DFT results

sapphire (aluminum(III) oxide), n-type carriers by HSE06 + SOC -> Seebeck coefficient at 300 K (doping 1e+18 per cm³) -372 μV/K, Seebeck coefficient at 300 K (doping 1e+19 per cm³) -184 μV/K, Seebeck coefficient at 300 K (doping 1e+20 per cm³) -54 μV/K
Sm2O2(CN2) (P-3m1) by DFT-r2SCAN -> mean longitudinal polar phonon 61 meV
Ni2AuSn4 (R-3m) by PBEsol + SOC -> plasma energy 5.7 eV, root mean square Fermi speed 0.78 ×10⁶ m/s, coupling weighted logarithmic mean phonon energy 12 meV, coupling weighted root mean square phonon energy 15 meV, lambda times mean square phonon energy 68 meV², phonon energy below which half of lambda lies 13 meV
K2NaBP2 (C2/m) by r2SCAN+rVV10 -> rms displacement at 298 K (B, a) 0.146 Å, rms displacement at 298 K (B, b) 0.122 Å, rms displacement at 298 K (B, c) 0.129 Å, rms displacement at 298 K (P, a) 0.155 Å, rms displacement at 298 K (P, b) 0.157 Å, rms displacement at 298 K (P, c) 0.141 Å
BaSr2O3 (Immm), electrons by r2SCAN + SOC -> Seebeck coefficient at 600 K (doping 1e+18 per cm³) -602 μV/K, Seebeck coefficient at 600 K (doping 1e+19 per cm³) -405 μV/K, Seebeck coefficient at 600 K (doping 1e+20 per cm³) -217 μV/K, Seebeck coefficient at 600 K (doping 1e+21 per cm³) -69 μV/K
CaAl4 (I4/mmm) by DFT-r2SCAN -> resistivity at 300 K 23.0 μΩ cm
OsSi2 (osmium disilicide) (C2/m), hole transport by HSE06 + SOC -> Seebeck coefficient at 900 K (doping 1e+18 per cm³) 64 μV/K, Seebeck coefficient at 900 K (doping 1e+19 per cm³) 89 μV/K, Seebeck coefficient at 900 K (doping 1e+20 per cm³) 213 μV/K, Seebeck coefficient at 900 K (doping 1e+21 per cm³) 104 μV/K
AgPd2(PO4)2 (Fddd), at 300 K by DFT-r2SCAN -> lattice thermal conductivity within one 100 nm grain (a) 4.9 W/(m K), lattice thermal conductivity within one 100 nm grain (b) 2.4 W/(m K), lattice thermal conductivity within one 100 nm grain (c) 3.0 W/(m K)